DFT results

With optB88-vdW//rev-vdW-DF2, we obtain for the reaction Mo(CH2CCH2)Cp(CO)2* → MoCp(CO)2* + CH2CCH2* on Mo(321) (remark: the same calculation in rev-vdW-DF2 missed its lab check; the barrier may be too low, as DFT didn't follow the whole path) an activation barrier from the adsorbed reactant of 1.12 eV.

With scalar-relativistic ωB97M-V, we obtain for an isolated pair of neutral Br atoms (lowest electronic state found, classical scattering by the repulsive part of the potential, by centre-of-mass energy) (remark: not checked against measurements) a momentum-transfer cross section (at 100 eV) of 4.50 Å², a momentum-transfer cross section (at 300 eV) of 2.74 Å², a momentum-transfer cross section (at 1000 eV) of 1.46 Å² and a momentum-transfer cross section (at 3000 eV) of 0.763 Å².

With scalar-relativistic r2SCAN, we obtain for an isolated pair of neutral Na and Ir atoms (lowest electronic state found, the interaction energy over the bare nuclei's repulsion) (remark: not checked against measurements) a screening function (0.25 Å apart) of 0.165, a screening function (0.3 Å apart) of 0.126, a screening function (0.35 Å apart) of 0.0987, a screening function (0.4 Å apart) of 0.0786, a screening function (0.45 Å apart) of 0.0633 and a screening function (0.5 Å apart) of 0.0511.

Calculations on Al(OiPr)3 adsorbed on hydroxylated α-Al2O3(0001), with 15.3 bridging OH per nm² (coverage 0.73 per nm², intact) with r2SCAN+rVV10 yield a shortest bond from adsorbate Al to surface O of 1.83 Å, a shortest hydrogen bond (O-H···O, from the surface's H to the acceptor) of 1.72 Å and a largest change in Al-O bond length on adsorption of 0.056 Å.

With r2SCAN+rVV10 with spin–orbit coupling, we obtain for a vacancy of Mo in free-standing monolayer MoS2 (2H) under 2% biaxial tension (remark: such values missed their lab check) a transition level above valence band (+1/0) of -0.32 eV, a transition level below conduction band (+1/0) of 1.60 eV, a transition level relative to the vacuum level (+1/0) of -6.33 eV, a transition level above valence band (0/-1) of 0.66 eV, a transition level below conduction band (0/-1) of 0.63 eV and a transition level relative to the vacuum level (0/-1) of -5.35 eV.

Calculations on an O atom (bonded to 2 In and 1 Zn; to 2 In and 2 Zn without the defect; 3.58 Å from the defect) at interstitial H (charge -1; as a hydroxyl; nearest metals In at 2.5 Å, In at 2.6 Å, Zn at 2.6 Å, Zn at 2.7 Å and In at 2.9 Å) in a-In–Ga–Zn–O with cation ratio In:Ga:Zn = 5:1:6 with LAK on r2SCAN geometries (remark: such values missed their lab check; a learned potential made the glass; it may ionize in a larger cell; metals trap two of the electrons, and in HSE06 such forms are almost never as stable as charge +1; includes a lasting rearrangement of the glass; the sign means little, as η is near 1) yield a quadrupole coupling C_Q of ¹⁷O of -3.09 MHz.

Calculations on the N–Cu pair (neutral atoms, isolated) (lowest electronic state found, head-on collision, by centre-of-mass energy) with scalar-relativistic LDA (remark: not checked against measurements) yield a distance of closest approach (at 1 eV) of 1.290 Å, a distance of closest approach (at 3 eV) of 1.234 Å, a distance of closest approach (at 10 eV) of 1.113 Å, a distance of closest approach (at 30 eV) of 0.944 Å, a distance of closest approach (at 100 eV) of 0.723 Å and a distance of closest approach (at 300 eV) of 0.542 Å.

With RPBE//rev-vdW-DF2, we obtain for W(CH3)F5 on the (110) surface of tungsten (remark: the same calculation in rev-vdW-DF2 missed its lab check; some starts fell apart, so it may be short-lived) a formation energy (against W(s), CH4(g), HF(g) and H2(g)) of -1.38 eV.

With r2SCAN, we obtain for an O atom (neighbours Ga at 1.75 Å (which has 4 O), Zn at 1.90 Å (4 O), In at 2.16 Å (4 O); 3.3 Å from the defect) at an O vacancy holding one H (charge -1; as H on metal; the missing O was bonded to 2 In and 2 Zn; nearest metals In at 1.7 Å, Zn at 1.8 Å, In at 2.1 Å, Zn at 2.3 Å and Ga at 3.4 Å) in a-InGaZnO4 (low density, 5.24 g/cc) (remark: such values missed their lab check; a learned potential made the glass; it may ionize in a larger cell; metals trap two of the electrons, and in HSE06 such forms are almost never as stable as charge +1) a quadrupole coupling C_Q of ¹⁷O of 4.68 MHz and a field-gradient asymmetry η of 0.59.

Calculations on missing O atom near the interface of amorphous SiO2 with amorphous InGaZnO4, atomistic model 2 (3.0 Å into the amorphous SiO2 from interface 2, at a site bonded to 2 Si) with r2SCAN (remark: one site in one model; a nearby site is lower; a lower state of another sort isn't counted; the same calculation in HSE06 missed its lab check) yield an effective correlation energy U (charge +1) of -1.49 eV.

With PBEsol, we obtain for an adsorbed indium cluster of 2 atoms on the clean Ti-terminated TiN(111) surface (lowest form found, unreacted with the surface) (remark: the same calculation in r2SCAN+rVV10 missed its lab check; the slab's magnetism may be an artefact) a binding energy per atom against isolated adatoms (positive if bound) of 0.15 eV, an energy to detach one atom as an isolated adatom of 0.30 eV and a binding energy per atom against free atoms (positive if bound) of 3.42 eV.

With B3LYP-D4/C-PCM, we obtain for the first intermediate in the aqueous cleavage of the Si-N bond of Si(NHSiH3)2F-NHSiH3 (a cluster model of silicon nitride) by HF with HCl (3 further explicit waters, etchant at 1 mol/L, its parts already together, associative path; at this point: adduct) a Si-N distance (bond to the leaving group) of 1.876 Å.

With ωB97M-V//ωB97X-D3(BJ), we obtain for gaseous CH3N(CH2)NH2 (remark: not checked against measurements) an adiabatic ionization energy of 5.60 eV.

Calculations on a W substitutional on Hf in baddeleyite-type HfO2 (in its lowest form at each charge) with r2SCAN (remark: not checked against measurements) yield a lowest principal value of the elastic dipole (positive if it expands the crystal) (charge +2, Fermi level at the valence band top) of -12.3 eV, a middle principal value of the elastic dipole (positive if it expands the crystal) (charge +2, Fermi level at the valence band top) of -4.6 eV and a highest principal value of the elastic dipole (positive if it expands the crystal) (charge +2, Fermi level at the valence band top) of -2.0 eV.

Calculations on the reaction GeOCl(g) + e⁻ → GeO⁺(g) + Cl(g) + 2e⁻ with r2SCAN-D4//ωB97X-D3(BJ) (remark: not checked against measurements) yield a thermochemical threshold energy at 0 K of 12.58 eV.

Calculations on Ru(C2H5)* → Ru(C2H4)* + H* on Ru(10-11) with harmonic transition-state theory on rev-vdW-DF2 (remark: this method missed its lab check on barriers; the barrier may be too low, as DFT didn't follow the whole path) yield a log10 of the forward rate constant in s⁻¹ (200 °C) of 10.3, a log10 of the forward rate constant in s⁻¹ (300 °C) of 10.6, a log10 of the forward rate constant in s⁻¹ (400 °C) of 10.9 and a log10 of the backward rate constant in s⁻¹ (300 °C, per site at unit coverages) of 7.6.

Calculations on the fcc Ir(111) / melt-quenched W2N (≈ 10 Å) / fcc Ir(111) trilayer (the lowest in energy of 3 small samples, listed from the bottom up, close-packed rows parallel, the two leads aligned) with PBEsol + Landauer transport (remark: the same calculation in r2SCAN missed its lab check on sharp joins of pure metals; a learned potential made the glass) yield a specific resistance of 3.14 fΩ m², a mean electron reflection probability of 85.8 % and a Landauer conductance per area of 0.2730 ×10¹⁵ S/m².

With optB86b-vdW on r2SCAN geometries, we obtain for vacancy-mediated Ag diffusion in WSi2 in I4/mmm (on Si's site, paired with a vacancy of Si, rich limits set by the pure elements or spontaneous vacancies, ignoring other compounds) (remark: the same calculation in r2SCAN missed its lab check; may not be converged with the cell's size; diffusion in real samples may be far faster) an activation energy of diffusion with equilibrium vacancies (W-rich) of 2.32 eV and an activation energy of diffusion with equilibrium vacancies (Si-rich) of 2.78 eV.

With RPBE on rescaled r2SCAN geometries, we obtain for a free-standing 1.56 nm diameter [100] nanowire of Au in Fm-3m (45 atoms per repeat) (remark: not checked against measurements) an excess energy over the bulk crystal (0 K) of 0.208 eV/atom and an excess energy per nominal surface area (0 K) of 0.71 J/m².

With harmonic transition-state theory on optB88-vdW//rev-vdW-DF2, we obtain for CH2CCHCH* → CH2CCHC* + H* on Ir(111) (remark: the same calculation in rev-vdW-DF2 missed its lab check on barriers) a log10 of the forward rate constant in s⁻¹ (200 °C) of 8.2, a log10 of the forward rate constant in s⁻¹ (300 °C) of 9.0, a log10 of the forward rate constant in s⁻¹ (400 °C) of 9.6 and a log10 of the backward rate constant in s⁻¹ (300 °C, per site at unit coverages) of 8.5.

With r2SCAN, we obtain for an O atom (bonded to 3 In and 1 Ga; 3.55 Å from the defect) at interstitial H (charge -1; as H on metal; nearest metals In at 1.8 Å, In at 1.9 Å, Ga at 3.1 Å, Ga at 3.3 Å and In at 3.3 Å) in a-In–Ga–Zn–O with cation ratio In:Ga:Zn = 10:1:1 (remark: not checked against measurements; a learned potential made the glass; usually not the lowest form at this charge; includes a lasting rearrangement of the glass; without the cell's charged background, about 0.2 eV higher per unit of positive charge; with the core hole its sign may differ) an initial-state O 1s binding-energy shift (relative to its element's mean in the defect-free film) of -0.02 eV and an initial-state O 1s binding-energy shift (relative to the same atom without the defect) of 0.20 eV.

With optB86b-vdW on r2SCAN geometries, we obtain for a Ga substitutional on Ti in TiAl3 in I4/mmm (remark: not checked against measurements) a solution energy (against bulk Ga and bulk Ti) of 2.36 eV.

Calculations on the reaction Si-O + HCl → Si-Cl + H-O of one molecule with one Si-O bond in 7 at.% F-doped silica glass (SiOF) modeled as Si36F8O68 (at one 1.62 Å bond picked as typical, with the attacked Si bonded to 4 O, and the leaving O to 2 Si at an angle of 142° to the bond) with r2SCAN on r2SCAN+rVV10 geometries (remark: the same calculation in r2SCAN+rVV10 missed its lab check on reaction energies; the glass is a bond-switching model) yield a reaction energy (from the free gas and the empty glass, negative if favourable) of 1.26 eV.

Calculations on Pca2₁ HfO2 with Gd on 6.25% and Nb on 6.25% of the cation sites (stress-free, one quasi-random Hf28Gd2Nb2O64 cell) with r2SCAN (remark: not checked against measurements) yield a Hill bulk modulus of 210 GPa and a Hill shear modulus of 111 GPa.